{"compound": "ordered In0.6Al0.4N", "space_group": "R-3m", "method": "hybrid DFT (HSE06)", "calculated widest gap near the Fermi level [eV]": 2.573, "calculated gap between filled and empty levels [eV]": 2.573, "experiment": "In0.6Al0.4N (alloy, P63mc): optical gap = 2.3 eV (film, 298 K, apparent gap, high residual carrier concentration, optical transmittance)"}
{"compound": "Sc5CoAg4", "space_group": "P4/mmm", "method": "hybrid DFT (HSE06)", "magnetic moment [μB per atom]": 0.1}
{"compound": "RbK2SbBr6", "space_group": "R3", "system": "O substituting for Br (site 2 of 2), 1 in 18", "method": "mTASK", "net spin moment of the cell [μB]": 1, "largest spin moment on one atom [μB]": 0.232}
{"compound": "ThCr2Si2-type NdCo2P2(100) slab", "system": "7.6 Å film", "method": "SevenNet-0 (machine-learned potential)", "surface energy [J/m²]": 1.1}